Calculated properties

At the r²SCAN + defect scattering theory level, substitutional Zn on the Ni site in AlNi (space group Pm-3m) (remark: not checked against measurements) shows a dilute-limit defect resistivity per at.% of 1.59 μΩ cm per at.%.